DFT results

We ran DFT-PBEsol on In4GaAs5 in #160 and found that its lowest optical phonon frequency at Γ (imaginary shown as negative) is 31.53 cm-1. When FeRhS4 in #14 is calculated with DFT (r2SCAN), the lattice parameter along the a axis is 5.550 angstrom, the b-axis length is 5.548 angstrom and the length of lattice vector c is 5.547 angstrom.